compound	space group	system	theory	remark	result
FeC2	Cmmm, #65	at the lattice parameters of FeB2	DFT-LDA	-	net magnetic moment μ 0.10 μ_B/atom
NaLiCa2AsP	Pmm2, #25	1/1 superlattice	r²SCAN	doubtful	electron effective mass 0.58 m_e
ordered Nb0.5Ta0.5C	P4mm, #99	-	PET-OMAD-S (machine-learned potential)	-	atomic volume 11.0 Å³/atom
TiRuAl2	F-43m, #216	-	GGA-PBEsol	-	lowest optical phonon frequency at Γ (imaginary shown as negative) 189.1 cm-1; lattice thermal conductivity at 300 K, averaged over x, y and z 13.27 W/(m K); isotopically pure lattice thermal conductivity κ_pure at 300 K, averaged over x, y and z 13.61 W/(m K)
SrWF6	P312	-	GGA-PBEsol	-	enthalpy of formation -2.83 eV per atom
Ba2SrNa	F-43m, #216	-	GGA-PBEsol	without LO-TO splitting	ω_max(Γ) 105 cm-1
Cs2Li2ThO4	C2/m, #12	-	HSE	-	enthalpy of formation -2.31 eV per atom
KAsF4	C2, #5	-	r2SCAN+D3(BJ)-ATM	-	static dielectric constant ε_0 6.0